{"formula": "AgF4Mg", "sg": "P21/c", "case": "neutral O interstitial (O_i), 24-atom cell, from the pure elements", "xc": "MACE-MPA-0 (machine-learned potential)", "formation enthalpy [eV]": 2.25}
{"formula": "CdO5SiSn", "sg": "C2/c", "case": "In substitutional on Si (InSi), 1 in 4", "xc": "BLYP", "total magnetic moment per cell [μ_B]": 1, "maximum site-projected spin moment [μ_B]": 0.237}
{"formula": "N4YZr3", "sg": "Pm-3m", "xc": "r2SCAN+SOC", "average DOS within approximately ±0.4 eV of the Fermi level [states/eV per atom]": 0.287}
{"formula": "W3VSe5Te3", "sg": "Pm", "xc": "r2SCAN-L", "remark": "doubtful: it includes the strain energy of another functional's geometry", "enthalpy of formation [eV atom⁻¹]": -0.41}
{"formula": "C4Hf8N3", "sg": "C2/m", "case": "neutral N-on-C antisite defect (NC) (site 2 of 3), 30-atom cell, from the pure elements", "xc": "hybrid DFT (HSE06)", "remark": "doubtful: it includes the strain energy of another functional's geometry", "formation enthalpy [eV]": -1.51}
{"formula": "Cd2Hg2S3Se3Zn2", "sg": "Cm", "xc": "SOGGA11-X", "computed bandgap [eV]": 3.04}
{"formula": "BaSr4Ca", "sg": "P4/mmm", "case": "(110) surface, 13.3 Å film", "xc": "hybrid DFT (HSE06)", "average DOS within approximately ±0.2 eV of the Fermi level [states/eV per atom]": 1.118}
{"formula": "Au6Ag5In", "sg": "Immm", "xc": "DFT (r2SCAN)", "a-axis lattice constant [Å]": 4.189, "b [Å]": 8.213, "c [Å]": 12.34, "theoretical density [g/cc]": 14.37, "nearest-neighbor distance averaged over all atoms [Å]": 2.880, "separation of the closest pair of atoms [Å]": 2.864}
{"formula": "NbW4S10", "sg": "Cm", "case": "neutral S vacancy (site 3 of 10), 30-atom cell", "xc": "rev-vdW-DF2", "average DOS within approximately ±0.4 eV of the Fermi level [states/eV per atom]": 0.278}
{"formula": "Gd3InO6", "sg": "R-3", "case": "Zr substitutional on In (ZrIn) (site 2 of 2), 1 in 4", "xc": "DFT (r2SCAN)", "total magnetic moment per cell [μ_B]": 85, "maximum site-projected spin moment [μ_B]": 6.924}
{"formula": "A15 Mo3Ge", "sg": "Pm-3n", "case": "Zr substituting for Mo, 1 in 24", "xc": "DFT (r2SCAN)", "substitutional energy [eV]": -0.51}
{"formula": "Al8Co2IrNi4Ru", "sg": "Fmm2", "xc": "DFT (r2SCAN)", "remark": "doubtful: it includes the strain energy of another functional's geometry", "enthalpy of formation [eV atom⁻¹]": -0.72}
{"formula": "(101)-oriented Hf5N4 surface", "sg": "I4/m", "case": "11.5 Å film", "xc": "HSEsol", "average DOS within approximately ±0.2 eV of the Fermi level [states/eV per atom]": 0.349}
{"formula": "BeH2", "sg": "I-42d", "case": "neutral Be vacancy, 48-atom cell, Be-rich", "xc": "DFT (PBEsol)", "formation enthalpy [eV]": 2.12}
{"formula": "AsGa6N3P2", "sg": "Pm", "case": "neutral missing Ga atom (VGa) (site 4 of 6), 24-atom cell", "xc": "r2SCAN+D3(BJ)", "average DOS within approximately ±0.4 eV of the Fermi level [states/eV per atom]": 0.142}
{"formula": "Cu6GaZn", "sg": "P-6m2", "xc": "DFT (r2SCAN)", "average DOS within approximately ±0.4 eV of the Fermi level [states/eV per atom]": 0.280}
{"formula": "orthorhombic LaO3Ti", "case": "Ni substitutional on Ti (NiTi), 1 in 8", "xc": "DFT (r2SCAN)", "spin polarisation in the vicinity of the Fermi level [%]": 36.88, "total magnetic moment per cell [μ_B]": 5.77, "maximum site-projected spin moment [μ_B]": 1.654}
{"formula": "Hf3Si2", "sg": "P4/mbm", "case": "Mg substitutional on Hf (MgHf) (4-fold site), 1 in 24", "xc": "MS0", "remark": "doubtful: it includes the strain energy of another functional's geometry", "substitutional energy [eV]": 1.11}
{"formula": "AlS2Sn", "sg": "R-3m", "xc": "DFT (PBEsol)", "remark": "without LO-TO splitting", "ω_max(Γ) [1/cm]": 427}
{"formula": "CaCu12", "sg": "C2/m", "case": "neutral Cu vacancy (site 2 of 3), 26-atom cell", "xc": "r2SCAN+D3(BJ)-ATM", "average DOS within approximately ±0.4 eV of the Fermi level [states/eV per atom]": 0.294}
{"formula": "OPb", "sg": "I4/m", "case": "Cu substitutional on Pb (CuPb), 1 in 12", "experiment": "undoped OPb (α-OPb litharge, tetragonal, P4/nmm): band gap = 1.92 eV", "xc": "RS-DDH", "remark": "doubtful", "computed largest energy gap near the Fermi level [eV]": 2.298}
{"formula": "Se", "sg": "P212121", "case": "neutral Li interstitial (Li_i), 32-atom cell, from the pure elements", "xc": "HSE06+D3(BJ)", "remark": "doubtful: it includes the strain energy of another functional's geometry", "formation enthalpy [eV]": -1.20}
{"formula": "(010)-oriented Ga2MgZn6 surface", "sg": "Immm", "case": "14.9 Å film", "xc": "BEEF-vdW", "work function Φ [eV]": 4.45}
{"formula": "NiPtSi2", "sg": "Pmn21", "xc": "DFT (r2SCAN)", "avg. distance from Pt to its 10 NNs [Å]": 2.590}
{"formula": "Ti2MoRu", "sg": "P4/mmm", "case": "neutral Mo-on-Ti antisite, 32-atom cell, from the pure elements", "xc": "DFT (r2SCAN)", "formation enthalpy [eV]": 0.44}
{"formula": "(100)-oriented O3SnTa surface", "sg": "C2", "case": "10.3 Å film", "xc": "HSE12", "computed bandgap [eV]": 1.52}
{"formula": "(11-20)-oriented BiHSrZn surface", "sg": "P3m1", "case": "6.7 Å film", "xc": "hybrid DFT (HSE06)", "computed smallest direct gap [eV]": 1.830}
{"formula": "TiVW", "sg": "P4/nmm", "xc": "MVS", "average DOS within approximately ±0.2 eV of the Fermi level [states/eV per atom]": 1.279}
{"formula": "Ge2La2Sc", "case": "(100)-cut slab, about 8 Å thick (on the ordered crystal's own axes), with Y for the outermost La", "xc": "hybrid DFT (HSE06)", "computed bandgap [eV]": 0.00}
{"formula": "Zr4Cu4AlGa3", "sg": "P-43m", "xc": "r2SCAN+SOC", "average DOS within approximately ±0.4 eV of the Fermi level [states/eV per atom]": 0.193}
{"formula": "BiMgO3", "sg": "R3", "case": "Li substitutional on Mg (LiMg) (site 1 of 2), 1 in 8", "xc": "EV93", "remark": "doubtful: the moment doesn't fit the electron count, so bands are partly filled on this k-mesh", "total magnetic moment per cell [μ_B]": 0.562, "maximum site-projected spin moment [μ_B]": 0.040}
{"formula": "Al5Co", "sg": "P-3m1", "xc": "hybrid DFT (HSE06)", "remark": "doubtful: the cells may be in different spin or electronic states, so their differences needn't come from the stated change", "total magnetic moment per atom [Bohr magnetons per atom]": 0.18}